Calculated properties

formula; case; theory; remark; Arrhenius activation energy of molecular desorption at 250 °C [eV]; common logarithm of k_des in s⁻¹ for the molecularly adsorbed species leaving intact at 150 °C; common logarithm of k_des in s⁻¹ for the molecularly adsorbed species leaving intact at 250 °C; common logarithm of k_des in s⁻¹ for the molecularly adsorbed species leaving intact at 350 °C
amorphous SiO2 with 4.1×10¹⁴ OH/cm²; "tricarbonyl(trimethylenemethane)ruthenium adsorbed on a full inhibitor layer of (3-aminopropyl)triethoxysilane (bound by APTES + H* → SiC7H18NO2* + C2H6O; 1.4 per nm²), less one molecule per cell,, 1.45 nm² cell"; transition-state theory on HSE06-D3(BJ)//r2SCAN+rVV10; "not checked against measurements; one patch of a glass that a learned potential made; the slab has a lower form; with estimated vibrations"; 0.77; 8.4; 10.2; 11.3